HSE06, with r²SCAN's spin-orbit correction predicts that TlScZrSe5 (Cmcm, orthorhombic) (light: sun, lifetime: 1, gap: HSE06, bands: semilocal) has a theoretical energy gap of the cell's light-absorbing material of 1.19 eV.

HSE06, with r²SCAN's spin-orbit correction gives CdInAsS (Pca2_1, orthorhombic) (light: sun, lifetime: 1, gap: HSE06, bands: semilocal) a theoretical energy gap of the cell's light-absorbing material of 1.18 eV.

HSE06, with r²SCAN's spin-orbit correction gives In2Te5 (C2/m) (light: sun, lifetime: 1, gap: HSE06, bands: semilocal) a theoretical energy gap of the cell's light-absorbing material of 1.09 eV.